Calculations on a V_O–H pair near the monoclinic HfO2(001)/amorphous SiO2 heterointerface (0.8 Å from interface 2, on the monoclinic HfO2 side) with HSE (remark: one site in one model; includes a wider rearrangement of the stack; this method missed its lab check) yield a trap energy above the monoclinic HfO2 valence band, 0/-1 transition of 5.03 eV.